- ZnMn3Te4 (R3m, #160): r2SCAN+rVV10 (remark: not the ground state) net spin moment 1.88 μB/atom
- GeBiO2I (I4mm): DFT-PBEsol formation energy -1.11 eV per atom
- Ni2SiO4 spinel, biaxially strained by +1.6% in the (110) plane: Hartree-Fock net spin moment 0.57 μB/atom
- Ga2InAsSb2 (Imm2, #44), +3% [001] uniaxial strain: DFT-PBEsol volume per atom 28.7 A^3/atom
- In4HfO8 (C2/m, #12): DFT (r2SCAN) ρ_calc 6.673 g/cc, mean NN distance 2.060 angstrom, lattice parameter b 3.332 angstrom, lattice parameter β (conventional cell) 124.6 degrees, ⟨d_NN⟩ (Hf site, 6-fold coordination) 2.102 angstrom
- ScGa2AlN4 (Pmm2, #25), +1% [100] uniaxial strain: PBEsol on HSE06 bands with spin–orbit coupling electron mobility (directional average, 300 K) 850.5 cm²/(V s), electron mobility along the stress direction at room temperature 935.6 cm²/(V s), electron mobility μ_e at room temperature averaged over directions normal to the stress axis 807.9 cm²/(V s)
- KAsS2 (P-3m1, #164): revPBE0 absorption edge at α = 10 μm⁻¹ 3.123 eV, 589 nm reflectivity 27.53 %, refractive index n (λ = 589 nm) 3.208, k (589 nm) 0.000, refractive index n (λ = 193 nm) 1.319, k (193 nm) 3.006
- HgSn4S5 (R-3m, #166), using the PbSn4S5 cell parameters: DFT (r2SCAN) (remark: without LO-TO splitting) top zone-centre optical mode 212 cm⁻¹
- BaZn2Bi2 (Fmmm, #69): DFT-PBEsol volume per atom 27.3 A^3/atom
- YPd2Al (P63/mmc, #194), +3.38% shear, axes [11-20] and [1-100]: DFT (r2SCAN) (remark: without LO-TO splitting) top zone-centre optical mode 300 cm⁻¹
- Mn2AlB2 MAB phase (Cmmm), +1% biaxial strain in the (001) plane: MACE-MPA-0 (machine-learned potential) ΔE vs. the undeformed cell 2.357 meV per atom, average in-plane stress (σ_xx + σ_yy)/2 (tensile > 0) 4.121 GPa
- LaO2 (C2/m): DFT (r2SCAN) wavenumber of the lowest-lying optical phonon at the Brillouin zone centre (negative if imaginary) 102.6 cm⁻¹, isotropic average of the lattice thermal conductivity tensor at room temperature 8.939 W/m·K, average κ_L at room temperature (isotopically pure) 8.941 W/m·K